r2SCAN with HSE06 band edges predicts that C incorporated on the N sublattice in beta-silicon nitride (Wyckoff position 2c, coordinated by 3 Si at an average distance of 1.73 Å) (remark: this method missed its lab check) has a highest stable charge state of 1 e and a minimum stable charge state of -1 e. r2SCAN with HSE06 band edges gives Ca incorporated on the Hf sublattice in polar orthorhombic hafnium dioxide [#29] (remark: a further charge may be stable) a highest stable charge state of 0.00 e and a minimum stable charge state of -2 e. HSE06 predicts that W-site Ge in free-standing 2H-WSe$_{2}$ single layer has a most positive stable charge state of 1 e and a lowest stable charge state of -2 e. HSE06 predicts that Ta incorporated on the Zr sublattice in monoclinic ordered Hf$_{0.5}$Zr$_{0.5}$O$_{2}$ [#4] (ordered phase of the alloy) (remark: this method missed its lab check) has a highest stable charge state of 1 e and a minimum stable charge state of -1 e. r2SCAN with HSE06 band edges predicts that Gd incorporated on the Zr sublattice in polar orthorhombic zirconium oxide (remark: the carriers may be the host's own; a charge may not be stable; this method missed its lab check) has a highest stable charge state of 1 e. DD-RSH-CAM predicts that Ag incorporated on the C sublattice in 4H-silicon carbide [#186] (lattice site of multiplicity 2 and Wyckoff letter b, bonded to 4 Si, bond lengths averaging 1.88 Å) (remark: a further charge may be stable) has a highest stable charge state of 3 e and a minimum stable charge state of -1 e. HSE06 predicts that a Zn interstitial in corundum-type gallia (remark: a further charge may be stable; a lower state may be missing; this method missed its lab check) has a highest stable charge state of 2 e and a minimum stable charge state of 0.00 e. HSE06 gives Y incorporated on the Zn sublattice in ordered inverse spinel zinc orthostannate [#91] (Wyckoff position 4c, coordinated by 4 O at an average distance of 1.99 Å) (remark: a further charge may be stable; this method missed its lab check) a highest stable charge state of 1 e and a minimum stable charge state of 0.00 e.